Simulation summary

Calculations on a Cu_{Ag} center in Ag4Zn (C2/m, No. 12) (1 in every 24 substituted) with r2SCAN yield a lattice constant a of 8.998 Å, a lattice constant b of 4.061 Å, a lattice constant c of 6.383 Å, a mean distance from the doped site to its 12 nearest neighbours of 2.804 Å and a change in volume per atom of -1.137 %.
With r2SCAN, we obtain for a Sc_{Zr} center (14-fold site) in Zr6FeSb2 (P31m, No. 157) (1 in every 18 substituted) a lattice constant a of 7.796 Å, a lattice constant c of 3.636 Å, a mean distance from the doped site to its 2 nearest neighbours of 2.613 Å and a change in volume per atom of -0.047 %.
With HSE06, we obtain for Bi2Si2O7 (C2/m, No. 12) a lattice constant a of 7.068 Å, a lattice constant b of 9.350 Å, a lattice constant c of 4.712 Å, a density of 6.353 g/cm³, a mean distance to the nearest neighbour of 1.748 Å and a β of the conventional cell of 100.3 °.
Calculations on a Cd_{In} center (site 6 of 7) in In7P4As2Sb (Imm2, No. 44) (1 in every 14 substituted) with r2SCAN yield a lattice constant a of 4.263 Å, a lattice constant b of 4.245 Å, a lattice constant c of 42.87 Å, a mean distance from the doped site to its 4 nearest neighbours of 2.582 Å and a change in volume per atom of -0.192 %.